Simulation summary

At the r²SCAN level, Nb<sub>6</sub>MoPt [I4/mmm] shows a Re(ε) at 633 nm of -10 and an absorptive part ε<sub>2</sub> of the complex permittivity for 633 nm light of 31.

At the r²SCAN level, BaRh<sub>2</sub>SnP [I4mm] shows a Re(ε) at 633 nm of 3.7 and an absorptive part ε<sub>2</sub> of the complex permittivity for 633 nm light of 16.

According to r²SCAN, Sc<sub>3</sub>S [Cmcm] has a Re(ε) at 633 nm of 0.35 and an absorptive part ε<sub>2</sub> of the complex permittivity for 633 nm light of 15.

At the r²SCAN level, Ir3InAl2 [P4/mmm] shows a Re(ε) at 633 nm of 1.7 and an absorptive part ε<sub>2</sub> of the complex permittivity for 633 nm light of 15.

According to r2SCAN+U, Sr<sub>2</sub>MnCrO<sub>6</sub> [P4/mmm] has a Re(ε) at 633 nm of 6.8 and an absorptive part ε<sub>2</sub> of the complex permittivity for 633 nm light of 2.8.

According to r²SCAN, ZrPtAl [Pnma] has a Re(ε) at 633 nm of -0.33 and an absorptive part ε<sub>2</sub> of the complex permittivity for 633 nm light of 17.

According to r²SCAN, Ca2NiIr3Ga4 [P-4m2] has a Re(ε) at 633 nm of -8.6 and an absorptive part ε<sub>2</sub> of the complex permittivity for 633 nm light of 23.

According to r²SCAN, Y<sub>3</sub>Mg<sub>3</sub>Pt<sub>2</sub>Cu [P-62m] has a Re(ε) at 633 nm of -7.2 and an absorptive part ε<sub>2</sub> of the complex permittivity for 633 nm light of 20.

According to r2SCAN+rVV10, La<sub>6</sub>BiP<sub>2</sub>Se<sub>3</sub> [C2/m] has a Re(ε) at 633 nm of 6.3 and an absorptive part ε<sub>2</sub> of the complex permittivity for 633 nm light of 2.7.

At the r²SCAN level, ScRhSn<sub>4</sub> [I4/mcm] shows a Re(ε) at 633 nm of 2.2 and an absorptive part ε<sub>2</sub> of the complex permittivity for 633 nm light of 24.

According to r²SCAN, TaNiRhZn [F-43m] has a Re(ε) at 633 nm of 12 and an absorptive part ε<sub>2</sub> of the complex permittivity for 633 nm light of 20.

According to r²SCAN, Ba<sub>2</sub>Pt<sub>6</sub>AlP [R-3m] has a Re(ε) at 633 nm of 6.7 and an absorptive part ε<sub>2</sub> of the complex permittivity for 633 nm light of 16.